DFT results

IrRh₃P₈ (P1) by LC-ωPBE (remark: doubtful: it includes the strain energy of another functional's geometry) => alloy formation enthalpy from the P21/c parent compounds RhP₂ and IrP₂ -0.029 meV per atom